Computed values

Compound; Space group; Case; Method; Remark; Result
clean TiN(100); -; "reaction MoCl5 → MoCl4* + Cl* at a full inhibitor layer of pyridine (bound by pyridine → C5H4N* + ½ H2; 4.5 per nm²), 1.78 nm² cell"; optB88-vdW//r2SCAN+rVV10; "not checked against measurements; from a constrained structure, not a true saddle; the top may be a constrained point on the way into the layer"; "ΔE‡ relative to the separated reactants -1.65 eV; ΔETS, inhibited minus uninhibited surface, each at its best site 3.41 eV"
Σ67 (337)[1-10] symmetric tilt grain boundary in fcc Cu; -; -; r2SCAN; "this method missed its lab check; a lower structure may exist; may depend on the cell's size"; "grain boundary energy 0.664 J m-2; Vxs/A 0.12 Å"
AlCl₃ adsorbed on the hydroxylated monoclinic ZrO₂ (001) surface (7.5 bridging OH/nm²); -; coverage 0.93 per nm², intact; r2SCAN+rVV10; -; "Bader charge on the adsorbate (net, positive for electron loss) 0.16 e; vacuum energy level shift on adsorption 1.35 eV"
acetic acid adsorbed on fluorinated monoclinic HfO2(001), with 7.6 bridging F per nm²; -; coverage 0.95 per nm², intact; rev-vdW-DF2//r2SCAN+rVV10; "not checked against measurements; one of several forms of this termination; the surface is metastable, as it has a lower form"; binding energy to the surface (negative if bound) -1.49 eV
(101) surface of α-cristobalite SiO₂ with a single-silanol density of 4.9 nm⁻²; -; "etch step (*O)3Zr(OH) + HF(g) + H2O(g) → (*O)3ZrF + H2O(g) + H2O(g) (HF replacing OH, with H2O as the proton's relay; Zr in place of the reacting Si atom), 1.63 nm² cell"; r2SCAN+rVV10; -; new Zr-F bond length in the product 1.92 Å
Ru (0001), bare; -; "reaction [C4H8S]H* + RuO4 → [C4H8S]ORuO2(OH)* at a full inhibitor layer of butanethiol (bound by BuSH → C4H9S* + ½ H2; 5.7 per nm²), 1.57 nm² cell, gas at 10 Pa"; transition-state theory on optB88-vdW//r2SCAN+rVV10; "not checked against measurements; each molecule is taken to wait as the bound ion; the adsorbed precursor is ionized, so this holds only at about one per cell; with estimated vibrations"; "log₁₀ of the net reaction rate per surface site (s⁻¹) at 150 °C, side reactions ignored -3.8; log₁₀ of the net reaction rate per surface site (s⁻¹) at 250 °C, side reactions ignored -1.8; log₁₀ of the net reaction rate per surface site (s⁻¹) at 350 °C, side reactions ignored -1.4"
SiCl₃F adsorbed on Si-terminated MnP-type RhSi(011) (axes b < a < c); -; -; r2SCAN+rVV10//rev-vdW-DF2; the same calculation in rev-vdW-DF2 missed its lab check; "ΔE_ads (negative for stable adsorption) -0.49 eV; formation energy w.r.t. HF(g) + SiH₄(g) + HCl(g) + H₂(g) -4.35 eV"
oxygen vacancy in an O-excess (1.8 nm⁻²) stack of amorphous SiO₂ between Mo(110) electrodes; -; 1.7 Å from the electrode's outer plane at interface 1, at a site bonded to 2 Mo + 1 Si, 8.9×10¹³ per cm²; LAK; "one site in one model; only metastable here; includes a wider rearrangement of the stack; not checked against measurements"; "defect formation energy, EF set by the metal electrode, μ from the total energy of the O₂ molecule 4.40 eV; O scavenging energy with the electrode interior taking up this site's O interstitially (negative = energy gain) 3.38 eV; energy cost of taking O from this site to the nearer interface (negative = energy gain) 0.33 eV"
otherwise bare In₀.₂₅Ga₀.₇₅N(101̄0); -; reaction H* + H* → H2(g) (recombinative desorption) at two bonded surface atoms (Ga-H and N-H), 1.39 nm² cell; transition-state theory on rev-vdW-DF2//r2SCAN+rVV10; "r2SCAN+rVV10 missed its lab check on barriers; one random arrangement of the alloy"; "common logarithm of the reaction rate constant over the barrier (s⁻¹) at T = 700 °C 1.9; common logarithm of the reaction rate constant over the barrier (s⁻¹) at T = 900 °C 3.9; common logarithm of the reaction rate constant over the barrier (s⁻¹) at T = 1100 °C 5.3"
cubic InAs; F4̄3m, No. 216; lithium atom occupying an indium lattice site, charge -2; r2SCAN; the host's gap nearly or wholly closes in this functional; isotropic on-site force constant of Li 3.5 eV/Å²
vacancy of S in free-standing monolayer PdS2 (pentagonal); -; -; r2SCAN+rVV10 + spin-orbit coupling; such values missed their lab check; "(0/+) thermodynamic transition level above the valence band edge -0.36 eV; (0/+) thermodynamic transition level below the conduction band edge 1.78 eV; position of the +1/0 defect transition level relative to E_vac -6.11 eV; (-/0) thermodynamic transition level above the valence band edge 1.59 eV; (-/0) thermodynamic transition level below the conduction band edge -0.18 eV; position of the 0/-1 defect transition level relative to E_vac -4.15 eV"
TiSi; Pnma, No. 62; O at a vacancy trap on the Ti sublattice; PBEsol on rescaled r2SCAN geometries; not checked against measurements; "base-10 logarithm of the number of vacancies per host atom needed to bind half of the oxygen atoms at 100 °C -14.1; base-10 logarithm of the number of vacancies per host atom needed to bind half of the oxygen atoms at 400 °C -8.0; base-10 logarithm of the number of vacancies per host atom needed to bind half of the oxygen atoms at 800 °C -5.2"